Calculated properties

conversion of the ring substituent C(CH₃)₂ to C(CH₂)(CH₃) in adsorbed cyclo[C(C(CH₃)₂)CHCHC(CH₃)CHCH] by O*, with formation of OH*, on Ru(101̄1) / harmonic transition-state theory on rev-vdW-DF2 (remark: this method missed its lab check on barriers) / log10 of the forward reaction rate per site in s⁻¹ at unit coverages and 200 °C: 1.5 / log10 of the forward reaction rate per site in s⁻¹ at unit coverages and 300 °C: 3.4 / log10 of the forward reaction rate per site in s⁻¹ at unit coverages and 400 °C: 4.7 / log10 of the backward rate constant in site⁻¹ s⁻¹ at 300 °C and unit coverages: 2.8
surface reaction MoF₅(ads) + SiH₃(ads) → MoF₄(ads) + SiH₃F(ads) on Mo(110) / harmonic transition-state theory on rev-vdW-DF2 (remark: this method missed its lab check on barriers; the path may rise further; only an estimate, as no saddle converged) / log10 of the forward reaction rate per site in s⁻¹ at unit coverages and 200 °C: 7.6 / log10 of the forward reaction rate per site in s⁻¹ at unit coverages and 300 °C: 8.2 / log10 of the forward reaction rate per site in s⁻¹ at unit coverages and 400 °C: 8.7 / log10 of the backward rate constant in site⁻¹ s⁻¹ at 300 °C and unit coverages: 1.5